Simulation summary

polar Pca2₁ phase of HfO2 with 3.12 cat.% Ba and compensating vacancies on 1.56% of O sites, -3% biaxial strain relative to the polar phase's (001) plane, lowest-energy orientation for this phase, one Hf31BaO63 SQS cell by HSE06 on r2SCAN+rVV10 geometries (remark: not checked against measurements) => highest filled level relative to the polar Pca21 film's (aligned at the anions) -0.14 eV, lowest empty level relative to the polar Pca21 film's (aligned at the anions) -0.14 eV
antipolar o-phase of HfO2 with space group P 2_1/b 2_1/c 2_1/a (Pbca), 0% biaxial strain relative to the polar phase's (011) plane, lowest-energy orientation for this phase by HSE06 on r2SCAN+rVV10 geometries (remark: not checked against measurements) => highest filled level relative to the polar Pca21 film's (aligned at the anions) -0.12 eV, lowest empty level relative to the polar Pca21 film's (aligned at the anions) -0.21 eV